First-principles data

With PBE, we obtain for HfZrTiGeO8 [I-4] (remark: doubtful: it includes the strain energy of another functional's geometry) a ΔH_mix relative to HfZrTi₂O₈ (I4̄) and HfZrGe₂O₈ (I4̄) of -7.742 meV per atom.